Simulation summary

r2SCAN+rVV10 predicts that Cu3Au-type PtCu₃ has a density of states within about 0.4 eV of the Fermi level of 0.473 states/eV per atom.